{"formula": "adlayer of MoCp on Mo/Si-terminated tetragonal MoSi2(110)", "case": "slab cell with a surface area of 1.25 nm²", "xc": "r2SCAN+rVV10//rev-vdW-DF2", "remark": "not checked against measurements; the surface itself rearranges", "mean energy of formation per adsorbate from Mo(s), CH4(g) and H2(g) at 3.2 per nm² [eV]": 5.41}
{"formula": "S-site Sb in free-standing 1T-SnS2 single layer", "xc": "HSE06", "remark": "not checked against measurements", "E_f^0 referenced to solid antimony and α-sulfur [eV]": 2.38}
{"formula": "initially bare Si0.5Ge0.5(100), with buckled dimers (p(2×2)), after adsorbing 13.1 F per nm²", "case": "1.23 nm² slab cell", "xc": "r2SCAN+rVV10", "remark": "a rebuilt layer, which a real surface needn't reach; one random arrangement of the alloy; this method missed its lab check on level shifts", "E_VBM − E_vac for the upper half of the slab [eV]": -6.46, "CBM of the slab's upper half vs. vacuum [eV]": -5.52}
{"formula": "O-precovered Ru(0001) (0.25 ML, hcp sites, 2×2)", "case": "C atom (bonded to 2 H and 2 C; 1.9 Å above the adsorbate-free surface's top heavy atom) of intact adsorbed butanal, θ = 0.99 nm⁻²", "xc": "RPBE ΔSCF on r2SCAN+rVV10 geometries", "remark": "its lab check passed, but had no case like this", "carbon 1s electron binding energy below the Fermi level after calibration against a single experimental peak [eV]": 284.32}
{"formula": "[Ce(H2O)8]³⁺ + C2H3O2⁻ ⇌ [Ce(C2H3O2)(H2O)7]²⁺ + H2O in water", "case": "ligand, in any protonation state: acetate", "xc": "LC-ωPBE-D3(BJ)/SMD//B3LYP-D4 with no outer waters", "remark": "the same calculation in ωB97M-V/SMD missed its lab check; the method's mean absolute error on like measurements is 8.8 log units", "log10 K_assoc at T = 25 °C": 6.9}
{"formula": "InP", "sg": "P63mc", "case": "slip by 1/3[1-100] on (0001), in the glide set", "xc": "HSE06 on r2SCAN geometries", "remark": "not checked against measurements", "unstable stacking energy, atoms relaxed only perpendicular to the fault plane [mJ/m²]": 1109, "γ-surface energy at the full slip vector, atoms relaxed only perpendicular to the slip plane [mJ/m²]": -6.3}
{"formula": "organosilicate glass (SiCOH) in porous form (methyl:Si = 2:3, cell formula Si27C18O45H54)", "case": "one H2 molecule, at the bottleneck of one simulation cell, centered 2.78 Å from the nearest atom of the unperturbed glass, shortest guest–host contact H···H 2.83 Å", "xc": "r2SCAN+rVV10", "remark": "not checked against measurements; the glass is a bond-switching model; a lower path may be missing", "E_TS − E_gas for permeation (TS: highest point of the easiest path through the glass, gas: free-gas reference state) [eV]": -0.04, "migration barrier from the lowest-energy site to the highest saddle point on the most favorable path through the glass [eV]": 0.06, "ΔZPE (permeation barrier) [eV]": 0.03}
{"formula": "hydroxylated α-cristobalite SiO2(101) (single silanols, 4.9 OH/nm²)", "case": "C atom (in C4H11HfO3; bonded to 2 H, O and C; one of 2 alike) of the adsorbed product of the step O-Hf(OEt)3* + H2O → O-Hf(OH)(OEt)2* + EtOH (earlier: Hf(OEt)4 monomer binds at O-H and loses OEt as EtOH), θ = 0.61 nm⁻²", "xc": "r2SCAN ΔSCF on r2SCAN+rVV10 geometries", "remark": "its lab check passed, but had no case like this; the product may have lower forms", "carbon 1s ionisation energy referred to the adsorbate-free surface's vacuum level after calibration against a single measured line [eV]": 291.77}